With PET-MAD-S 1.6 (machine-learned potential), we obtain for substitutional Sb (Sb$_\text{Al}$) in aluminium (Al) (space group I4/mmm, tetragonal) (substituted fraction x = 1/36) a substitutional energy of 1.17 eV.
Calculations on TaNb$_{2}$WS$_{8}$ (space group Pmm2, orthorhombic) with r²SCAN+D3(BJ) yield a cell length a of 3.288 Å, a cell parameter along the b axis of 12.23 Å, a c-axis length of 5.712 Å, a density of 5.836 g/cm^3, a mean distance to the closest neighbouring atom of 2.438 Å and a mean separation ⟨d⟩ between tantalum and its 6 closest neighbors of 2.458 Å.